RbMg4PAs2 [P4/mmm] by PBEsol → hole effective mass (harmonic mean over directions) 0.696 m0, Hill shear modulus 17.25 GPa, Young's modulus E in the Hill approximation 43.25 GPa, stiffness matrix element C11 85.11 GPa, stiffness matrix element C12 14.66 GPa
Na2AuGaF6 [C2/m] by HLE17 (remark: doubtful) → hole effective mass (harmonic mean over directions) 7.901 m0
SiGeC2 [No. 156] by GFN1-xTB (tight binding) → hole effective mass (harmonic mean over directions) 0.788 m0
spinel ZnGa2O4 [Fd-3m], +1.6% uniaxial strain along [001], other dimensions held by PBEsol (remark: doubtful) → hole effective mass (harmonic mean over directions) 1.622 m0